At the DFT-r2SCAN level, Si: silicon with 1 B and 1 Si added, structure fb6aee shows an energy relative to the starting structure of -0.17 eV. At the PBEsol level, AlN: AlN with 1 C and 3 O added, and 1 Al and 2 N removed, in charge state −1, structure 1d1cc2 shows an energy relative to the starting structure of -6.61 eV. At the PBEsol level, C: diamond with 1 Si added and 2 C removed, structure 92341e shows an energy relative to the starting structure of -5.17 eV. According to PBEsol, Cu: the Cu(111) surface with 1 O and 1 Si added, structure eebff7 has an energy relative to the starting structure of -0.25 eV. At the PBEsol level, HfO2: monoclinic HfO2 with 1 O and 1 H added, in charge state +1, structure 89bf3c shows an energy relative to the starting structure of -0.38 eV. According to DFT-r2SCAN, MoS2: monolayer MoS2 with 1 H added and 3 Mo removed, structure 44021b has an energy relative to the starting structure of -2.96 eV. According to PBEsol, InP: InP with 1 Mg, 1 P and 1 Zn added, and 2 In removed, in charge state −1, structure 530a22 has an energy relative to the starting structure of -0.43 eV. At the PBEsol level, Al2O3: α-Al2O3 with 2 N added and 1 O removed, in charge state −2, structure e1553f shows an energy relative to the starting structure of -0.06 eV. At the PBEsol level, CdTe: CdTe with 2 Cl added and 3 Te removed, in charge state +2, structure d85f4b shows an energy relative to the starting structure of -0.44 eV. At the PBEsol level, BN: monolayer hexagonal BN with 3 C added and 2 N removed, structure 8a206b shows an energy relative to the starting structure of 0.59 eV. At the DFT-r2SCAN level, MgO: MgO with 1 B, 1 C and 1 H added, and 1 O removed, in charge state +2, structure e5d638 shows an energy relative to the starting structure of -2.38 eV. According to PBEsol, Ge: germanium with 2 O and 1 Si added, structure d9c1de has an energy relative to the starting structure of 0.39 eV. According to PBEsol, In2O3: In2O3 with 4 F added and 1 O removed, in charge state −1, structure f221af has an energy relative to the starting structure of 0.06 eV. At the DFT-r2SCAN level, GaN: GaN with 1 In, 2 N and 1 Si added, and 2 Ga removed, in charge state +1, structure f5cd1e shows an energy relative to the starting structure of -0.51 eV. According to DFT-r2SCAN, SiC: 4H-SiC with 3 C and 1 H added, and 1 Si removed, in charge state +1, structure 8e99a0 has an energy relative to the starting structure of -11.61 eV. At the PBEsol level, ZrO2: monoclinic ZrO2 with 1 C and 1 Y added, and 1 Zr removed, in charge state −1, structure d6d95b shows an energy relative to the starting structure of -0.14 eV. According to DFT-r2SCAN, SiO2: α-quartz with 1 Al and 1 H added, and 2 O and 1 Si removed, in charge state +2, structure 1b3ebe has an energy relative to the starting structure of -2.27 eV. At the PBEsol level, MoSe2: monolayer MoSe2 with 1 F, 2 Mo, 1 O and 2 H added, structure 6dc969 shows an energy relative to the starting structure of -0.70 eV.